Calculated properties

| Formula | Symmetry | System | Functional | Density of states within about 0.2 eV of the Fermi energy [states/eV per atom] |
|---|---|---|---|---|
| (11$\bar{2}$0)-oriented Cr$_2$RhN surface | R3m, rhombohedral | 4.0 Å film | hybrid DFT (HSE06) | 0.450 |